Crystal, Space group, Theory, Result
Sr₄UN₄, C2/m, r2SCAN+rVV10, density 5.90 g/cm³; energy above competing phases 60 meV/atom; cohesive energy 4.80 eV/atom; states at Fermi level 0.13 per eV per atom
La2TiPd9, P4/mmm, r2SCAN, density 10.30 g/cm³; energy above competing phases 21 meV/atom; cohesive energy 4.87 eV/atom; states at Fermi level 0.26 per eV per atom
Ti₂ZnN, P6₃/mmc, r2SCAN, density 5.59 g/cm³; energy above competing phases 39 meV/atom; cohesive energy 5.05 eV/atom; states at Fermi level 0.47 per eV per atom
Ca₃H₅Cl, Cmcm, r2SCAN, density 2.16 g/cm³; energy above competing phases 26 meV/atom; cohesive energy 3.15 eV/atom
In₃Al₈BP₁₂, P1, r2SCAN, density 3.14 g/cm³; energy above competing phases 69 meV/atom; cohesive energy 4.02 eV/atom
La2In3Sn3, Pmmm, r2SCAN, density 7.42 g/cm³; energy above competing phases 0 meV/atom; cohesive energy 3.70 eV/atom; states at Fermi level 0.49 per eV per atom
BiInTe, P-3m1, r2SCAN, density 6.55 g/cm³; energy above competing phases 26 meV/atom; cohesive energy 2.62 eV/atom; states at Fermi level 0.01 per eV per atom
YSc₂Te, Cmcm, PBEsol, density 5.18 g/cm³; energy above competing phases 27 meV/atom; states at Fermi level 1.10 per eV per atom